| Formula | Symmetry | Case | Functional | Density of states within about 0.4 eV of the Fermi level [states/eV per atom] |
|---|---|---|---|---|
| C₂OTi₆ | No. 136 | - | HSE06 | 0.380 |
| Al₂LaSc | No. 225 | neutral scandium-on-lanthanum antisite defect (ScLa), supercell of 64 atoms | r²SCAN | 0.470 |